Ca<sub>2</sub>HgO<sub>2</sub>I<sub>2</sub> in C2/m
functional: HSE06+BSE
binding energy of the lowest direct exciton: 0.483 eV
energy of the lowest bright exciton: 3.271 eV
reflectance at 589 nm: 15.95 %
refractive index at 589 nm: 2.330

GePS in C2/m
functional: r2SCAN
remark: doubtful: it includes the strain energy of another functional's geometry
formation energy: 0.07 eV per atom

BaMg<sub>2</sub>Cd<sub>3</sub> in P4/mmm
functional: PET-OMat-S (machine-learned potential)
remark: without LO-TO splitting
highest zone-center phonon: 181 cm⁻¹

Sc2AgMg in Cmcm
functional: r2SCAN
density of states within about 0.2 eV of the Fermi level: 0.799 states/eV per atom

Ti2NbCu6 in P6/mmm
functional: PET-MAD-S 1.6 (machine-learned potential)
elastic constant C44: 17.60 GPa
Poisson's ratio (Hill average): 0.353
longitudinal speed of sound in a polycrystal: 4.883 km/s
transverse speed of sound in a polycrystal: 2.329 km/s
elastic Debye temperature: 329.7 K

V<sub>2</sub>WCr<sub>2</sub> in R-3m
functional: PBEsol+DMFT
calculated band gap: 0.00 eV

CaCdC<sub>2</sub>O<sub>6</sub> in R-3
functional: r2SCAN
hole mass (harmonic mean over directions): 2.054 m_e

InAl<sub>2</sub>P<sub>2</sub>As in Imm2
functional: PBEsol
electron effective mass: 0.34 electron masses

NaMoW<sub>2</sub>Se<sub>3</sub> in P2<sub>1</sub>/m
functional: PBEsol
calculated band gap: 0.00 eV

AgAuS in Ima2, P1 order with 50% unlike pairs
functional: optB88-vdW
remark: doubtful: it includes the strain energy of another functional's geometry
formation energy: 0.01 eV per atom

PdPtCoTe<sub>6</sub> in P312
functional: MACE-MPA-0 (machine-learned potential)
shear modulus (Hill average): 20.01 GPa
Young's modulus (Hill average): 52.83 GPa
elastic constant C11: 115.2 GPa
elastic constant C12: 51.47 GPa
elastic constant C13: 30.89 GPa
elastic constant C33: 44.86 GPa

Ge<sub>6</sub>SnTe<sub>8</sub> in R-3
functional: r2SCAN+rVV10
lattice constant a: 9.739 Å
lattice constant c: 16.94 Å
density: 5.640 g/cm³
mean distance to the nearest neighbour: 2.733 Å

SnB<sub>2</sub>VO<sub>6</sub> in R-3
functional: PBEsol+DMFT
largest lasting moment of a d shell in the paramagnet: 0.996 μB
largest instantaneous moment of a d shell: 1.527 μB

SrMnCl4 in P2/m
functional: r2SCAN+rVV10
bulk modulus: 19 GPa

Hf<sub>2</sub>N in P4<sub>2</sub>/mnm
functional: rev-vdW-DF2
volume: 15.3 Å³ per atom

Sr<sub>2</sub>Ca<sub>2</sub>Bi<sub>2</sub>Se in I4/mmm
functional: OFR2
electron effective mass: 0.08 electron masses